| Compound | Space group | Case | Method | Remark | Formation energy [eV] |
|---|---|---|---|---|---|
| Ca$_{3}$ZnO$_{4}$ | Cmmm | neutral Zn vacancy (V$_{\mathrm{Zn}}$), 32-atom cell, chemical potentials of the pure elements | DFT (r2SCAN) | - | 5.3 |
| Au$_{2}$In$_{2}$SnBi | R3m | neutral Bi antisite on the In site (Bi$_{\mathrm{In}}$) (4-fold site), 24-atom cell, chemical potentials of the pure elements | PET-OMAD-S (machine-learned potential) | - | 0.4 |
| Co$_{2}$AgAl$_{2}$ | R3m | neutral Al antisite on the Ag site (Al$_{\mathrm{Ag}}$), 35-atom cell, chemical potentials of the pure elements | DFT (r2SCAN) | - | -0.9 |
| Ca$_{2}$Pd$_{3}$NiAs$_{4}$ | P$\bar{4}$m2 | neutral interstitial Ni (Ni$_{\mathrm{i}}$), 30-atom cell, chemical potentials of the pure elements | DFT (PBEsol) | - | 0.9 |
| Nb14WPt | Cmmm | neutral Nb vacancy (site 3 of 6), 32-atom cell, from the pure elements | DFT (r2SCAN) | - | 3.4 |
| CoTeBr | Cm | neutral Br vacancy (V$_{\mathrm{Br}}$), 36-atom cell, chemical potentials of the pure elements | rVV10 | doubtful: it relaxed to a cell whose proportions differ from the given one's by over 8% | 2.4 |
| CaYPd8B2 | P-31m | neutral Y-on-Pd antisite (13-fold site), 36-atom cell, from the pure elements | PET-MAD-S 1.6 (machine-learned potential) | - | 0.5 |
| La6Al2O | Fm-3m | neutral Al-on-La antisite, 36-atom cell, from the pure elements | r2SCAN+SOC | doubtful: it includes the strain energy of another functional's geometry | 0.5 |
| indium vanadate | Pnc2 | neutral In antisite on the vanadium site (In$_{\mathrm{V}}$), 24-atom cell, chemical potentials of the pure elements | DFT (PBEsol) | - | 6.9 |
| In$_{5}$GaAl$_{2}$As$_{8}$ | Pm | neutral In vacancy (V$_{\mathrm{In}}$) (site 3 of 5), 32-atom cell, chemical potentials of the pure elements | r2SCAN+D4 | doubtful: it includes the strain energy of another functional's geometry | 3.9 |
| Ru$_{4}$Al$_{3}$B$_{2}$ | P4/mmm | neutral Al vacancy (V$_{\mathrm{Al}}$) (next to 4 Al, 2 B and 8 Ru), 36-atom cell, chemical potentials of the pure elements | DFT (LDA) | doubtful: it includes the strain energy of another functional's geometry | 3.3 |
| In$_{2}$PAs | P3m1 | neutral As vacancy (V$_{\mathrm{As}}$) (site 3 of 4), 48-atom cell, chemical potentials of the pure elements | DFT (PBEsol) | doubtful | 2.3 |
| scheelite-type yttrium orthovanadate | - | neutral vanadium vacancy (Vac$_{\mathrm{V}}$), 24-atom cell, chemical potentials of the pure elements | OFR2 | doubtful: it includes the strain energy of another functional's geometry | 15.6 |
| In$_{5}$Al$_{3}$P$_{7}$Sb | Pm | neutral In antisite on the P site (In$_{\mathrm{P}}$) (site 7 of 7), 32-atom cell, chemical potentials of the pure elements | TPSS | doubtful: it includes the strain energy of another functional's geometry | 2.6 |
| K$_{2}$YSbS$_{4}$ | P2/m | neutral Sb antisite on the S site (Sb$_{\mathrm{S}}$) (next to 2 Sb and 1 Y), 32-atom cell, chemical potentials of the pure elements | optPBE-vdW | doubtful: it includes the strain energy of another functional's geometry | 3.2 |
| Sn2SSe2Te | C2/m | neutral Se vacancy, 24-atom cell, from the pure elements | hybrid DFT (HSE06) | doubtful: it includes the strain energy of another functional's geometry | 1.1 |
| ZrAuCu4 | F-43m | neutral Cu-on-Au antisite, 24-atom cell, from the pure elements | DFT (r2SCAN) | - | 0.9 |
| AuCu$_{6}$In | P$\bar{6}$m2 | neutral Cu vacancy (V$_{\mathrm{Cu}}$) (site 1 of 2), 24-atom cell, chemical potentials of the pure elements | SCAN+rVV10 | doubtful: it includes the strain energy of another functional's geometry | 0.8 |
| MgHgI2 | P63/mmc | neutral I vacancy, 32-atom cell, from the pure elements | DFT (LDA) | doubtful: it includes the strain energy of another functional's geometry | 3.6 |
| Sr$_{2}$IrAuIn$_{4}$ | Amm2 | neutral In antisite on the Au site (In$_{\mathrm{Au}}$), 32-atom cell, chemical potentials of the pure elements | DFT (r2SCAN) | - | 0.9 |
| Nb2MoAlC2 | P3m1 | neutral Al vacancy (next to 6 Al, 3 Mo and 3 Nb), 48-atom cell, from the pure elements | SevenNet-0 (machine-learned potential) | - | 2.5 |
| NbWSi$_{3}$C$_{5}$ | P3m1 | neutral C antisite on the Si site (C$_{\mathrm{Si}}$) (site 2 of 3), 40-atom cell, chemical potentials of the pure elements | N12 | doubtful: it includes the strain energy of another functional's geometry | 4.5 |
| Ge$_{8}$SSe$_{3}$Te$_{4}$ | Pm | neutral Ge vacancy (V$_{\mathrm{Ge}}$) (site 4 of 8), 32-atom cell, chemical potentials of the pure elements | hybrid DFT (HSE06) | doubtful: it includes the strain energy of another functional's geometry | 0.7 |
| CsCuZrSe$_{3}$ | Cmcm | neutral Cs vacancy (V$_{\mathrm{Cs}}$), 36-atom cell, chemical potentials of the pure elements | AM05 | doubtful: it includes the strain energy of another functional's geometry | 2.7 |
| Hf$_{2}$SnGeO$_{8}$ | P2/m | neutral O vacancy (V$_{\mathrm{O}}$) (next to 1 Ge and 2 Hf), 24-atom cell, chemical potentials of the pure elements | r2SCAN+D3(BJ) | - | 5.4 |
| LiVF$_{6}$ | C2/m | neutral Li vacancy (Vac$_{\mathrm{Li}}$), 32-atom cell, chemical potentials of the pure elements | DFT (r2SCAN) | - | 8.2 |
| alumina | Pm | neutral Al vacancy (V$_{\mathrm{Al}}$) (site 5 of 6), supercell of 30 atoms, under aluminum-rich conditions | DFT (r2SCAN) | - | 12.1 |
| Cd5HgTe6 | R3 | neutral Te vacancy (site 3 of 4), 24-atom cell, from the pure elements | hybrid DFT (HSE06) | doubtful: it includes the strain energy of another functional's geometry | 2.4 |
| Ba$_{2}$Se$_{3}$ | Cmc2$_{1}$ | neutral Se vacancy (V$_{\mathrm{Se}}$) (site 3 of 3), supercell of 30 atoms, under selenium-rich conditions | BLYP | doubtful: it includes the strain energy of another functional's geometry | 0.0 |
| Ti$_{5}$NbC$_{3}$N$_{3}$ | P3m1 | neutral N vacancy (V$_{\mathrm{N}}$) (site 2 of 3), 48-atom cell, chemical potentials of the pure elements | DFT (PBEsol) | doubtful | 2.0 |
| MgHfTi$_{2}$C | P4/mmm | neutral Ti vacancy (V$_{\mathrm{Ti}}$), 30-atom cell, chemical potentials of the pure elements | DFT (LDA) | doubtful: it includes the strain energy of another functional's geometry | 3.9 |
| Sr$_{2}$IrGe | Amm2 | neutral interstitial Ir (Ir$_{\mathrm{i}}$), 32-atom cell, chemical potentials of the pure elements | OFR2 | doubtful: it includes the strain energy of another functional's geometry | 1.4 |